First-principles data

WZrGe2 [P-6m2]; PET-OMAD-S (machine-learned potential) (remark: doubtful: it relaxed to a cell whose proportions differ from the given one's by over 8%; without LO-TO splitting); maximum zone-center phonon frequency (no LO-TO splitting) 300 cm^-1
SnSbO2I [No. 107]; PBEsol (remark: without LO-TO splitting); maximum zone-center phonon frequency (no LO-TO splitting) 387 cm^-1
Pb4MgS5 [No. 166], at p = 0.5 GPa; HSE06 (remark: without LO-TO splitting); maximum zone-center phonon frequency (no LO-TO splitting) 290 cm^-1
InGaS3 [Cmc21], +1.5% biaxial strain in the (010) plane; rVV10 (remark: without LO-TO splitting); maximum zone-center phonon frequency (no LO-TO splitting) 349 cm^-1
tetragonal zinc diphosphide, (001) biaxial strain, ε = +2%; PBEsol (remark: without LO-TO splitting); maximum zone-center phonon frequency (no LO-TO splitting) 465 cm^-1
LaCoAl5 [P4/mmm]; r²SCAN (remark: without LO-TO splitting); maximum zone-center phonon frequency (no LO-TO splitting) 385 cm^-1
Mg2LaPtGa [No. 107]; PET-MAD-S 1.6 (machine-learned potential) (remark: without LO-TO splitting); maximum zone-center phonon frequency (no LO-TO splitting) 292 cm^-1
ZrTi2Ni3Si3 [P3m1]; r²SCAN (remark: without LO-TO splitting); maximum zone-center phonon frequency (no LO-TO splitting) 359 cm^-1
InAl2As3 [No. 44], at p = 1 GPa; r²SCAN (remark: without LO-TO splitting); maximum zone-center phonon frequency (no LO-TO splitting) 363 cm^-1
Ba2Sb [No. 225]; HISS+SOC (remark: without LO-TO splitting); maximum zone-center phonon frequency (no LO-TO splitting) 108 cm^-1
Ca2InCuP2 [P-6m2]; LDA (remark: without LO-TO splitting); maximum zone-center phonon frequency (no LO-TO splitting) 362 cm^-1
Y4ZrTiZn6 [No. 12]; PBEsol (remark: without LO-TO splitting); maximum zone-center phonon frequency (no LO-TO splitting) 188 cm^-1
AuAlF6 [No. 148]; SevenNet-0 (machine-learned potential) (remark: without LO-TO splitting); maximum zone-center phonon frequency (no LO-TO splitting) 570 cm^-1
LuIr2Al3 [No. 191]; MACE-MPA-0 (machine-learned potential) (remark: without LO-TO splitting); maximum zone-center phonon frequency (no LO-TO splitting) 395 cm^-1
Ti2MoPd [No. 123]; PBEsol (remark: without LO-TO splitting); maximum zone-center phonon frequency (no LO-TO splitting) 317 cm^-1
SiGeO4 [No. 30]; r²SCAN (remark: without LO-TO splitting); maximum zone-center phonon frequency (no LO-TO splitting) 878 cm^-1
RbK3S2 [No. 115], in the CsK3S2 lattice; HSE06 (remark: without LO-TO splitting); maximum zone-center phonon frequency (no LO-TO splitting) 177 cm^-1
ZrHf2S2Se4 [No. 156], in the ZrPt2S2Se4 lattice; rVV10 (remark: without LO-TO splitting); maximum zone-center phonon frequency (no LO-TO splitting) 312 cm^-1
InGa6P7 [No. 160], (0001) biaxial strain, ε = -1%; HSE06 (remark: without LO-TO splitting); maximum zone-center phonon frequency (no LO-TO splitting) 401 cm^-1
TiNiIn [P63/mmc]; PET-OMat-S (machine-learned potential) (remark: without LO-TO splitting); maximum zone-center phonon frequency (no LO-TO splitting) 274 cm^-1
AuNCO [No. 148], at p = 4 GPa; r²SCAN (remark: without LO-TO splitting); maximum zone-center phonon frequency (no LO-TO splitting) 2173 cm^-1
arsenic(III) fluoride [No. 33], at p = 3 GPa; r2SCAN+D3(BJ) (remark: without LO-TO splitting); maximum zone-center phonon frequency (no LO-TO splitting) 706 cm^-1
MgZn3S4 [No. 156], in the MgCd3S4 lattice; PET-OMat-S (machine-learned potential) (remark: without LO-TO splitting); maximum zone-center phonon frequency (no LO-TO splitting) 297 cm^-1
CaCu2Zn2B [No. 123]; HISS (remark: without LO-TO splitting); maximum zone-center phonon frequency (no LO-TO splitting) 549 cm^-1
Rb2HfCl2I4 [No. 12], ε_[100] = +1%, uniaxial; r²SCAN (remark: without LO-TO splitting); maximum zone-center phonon frequency (no LO-TO splitting) 291 cm^-1
Pb4CdSTe4 [R-3m], +1.6% biaxial strain in the (0001) plane, other dimensions held; r²SCAN (remark: without LO-TO splitting); maximum zone-center phonon frequency (no LO-TO splitting) 180 cm^-1
Cd2Fe3Si [R-3m], +1.6% biaxial strain in the (0001) plane; PBEsol (remark: without LO-TO splitting); maximum zone-center phonon frequency (no LO-TO splitting) 414 cm^-1
InGaBP3 [No. 44]; PBEsol (remark: without LO-TO splitting); maximum zone-center phonon frequency (no LO-TO splitting) 625 cm^-1
Ca6SnO8 [No. 225]; PBEsol (remark: without LO-TO splitting); maximum zone-center phonon frequency (no LO-TO splitting) 522 cm^-1
Na2LiInI4 [No. 139]; HISS+SOC (remark: without LO-TO splitting); maximum zone-center phonon frequency (no LO-TO splitting) 256 cm^-1
CaInAsO [No. 186]; SevenNet-0 (machine-learned potential) (remark: without LO-TO splitting); maximum zone-center phonon frequency (no LO-TO splitting) 414 cm^-1
Ta2AgCu [No. 99]; PBEsol (remark: without LO-TO splitting); maximum zone-center phonon frequency (no LO-TO splitting) 182 cm^-1